GFN1-xTB (tight binding) gives Al8P5As3 in No. 8 a bulk modulus B of 69 GPa.

SevenNet-l3i5 (machine-learned potential) predicts that Ta3NbSi3 in Cmcm has a bulk modulus B of 185 GPa.

r²SCAN gives Ag2In2TeSe3 in No. 5 a bulk modulus B of 48 GPa.

PET-OMat-S (machine-learned potential) gives ScV3Ir12 in No. 229 a bulk modulus B of 289 GPa.

EAM (force field) predicts that Pt2NiCu3 in No. 141 has a bulk modulus B of 177 GPa.

GGA-PBEsol predicts that KRhSe2 in No. 160 has a bulk modulus B of 58 GPa.

GGA-PBEsol gives MgZnPbSnTe4 in No. 10 a bulk modulus B of 50 GPa.

MACE-MPA-0 (machine-learned potential) predicts that Ta2Co3Au2 in R-3m has a bulk modulus B of 159 GPa.